Cl3CsCu2 (#63)
functional: r2SCAN
remark: doubtful
hole eff. mass (directional harmonic avg.): 4.094 m_e

ordered AlSe0.5S0.5, 2D sheet, in-plane strain: +1.5%, biaxial
functional: revPBE
remark: doubtful
hole eff. mass (directional harmonic avg.): 2.523 m_e

Cr3KO8 (#12), [001] axis strained uniaxially by -1%
functional: PBEsol
remark: doubtful: the gap is so narrow that the bands may be inverted
hole eff. mass (directional harmonic avg.): 2.316 m_e

Al2O6PbZr (#155)
functional: TPSS
hole eff. mass (directional harmonic avg.): 1.244 m_e

Bi2S3, 2D sheet, +1.5% uniaxial strain along the shortest lattice vector
functional: PBE+D3
remark: doubtful
hole eff. mass (directional harmonic avg.): 1.637 m_e

CdGeO4Zn (#74)
functional: PBEsol
remark: doubtful
hole eff. mass (directional harmonic avg.): 2.721 m_e

ordered In0.75Ga0.25Te0.25Se0.75 (#156)
functional: LAK
hole eff. mass (directional harmonic avg.): 0.405 m_e

monoclinic HfO2
functional: optB86b-vdW
hole eff. mass (directional harmonic avg.): 2.323 m_e

AgAlLi2N2 (#31), external pressure of 6 GPa
functional: PBE
hole eff. mass (directional harmonic avg.): 1.583 m_e

GeO6Si2 (#21), -1.5% biaxial strain parallel to (001)
functional: PBE
remark: doubtful
hole eff. mass (directional harmonic avg.): 2.407 m_e

BaO6SnZr2 (#25), -3.6% (010) biaxial strain, out-of-plane dimension fixed
functional: PBE
remark: doubtful
hole eff. mass (directional harmonic avg.): 1.575 m_e
strain energy per atom: 39.80 meV per atom

BInN2 (#51)
functional: LDA
remark: doubtful
hole eff. mass (directional harmonic avg.): 0.728 m_e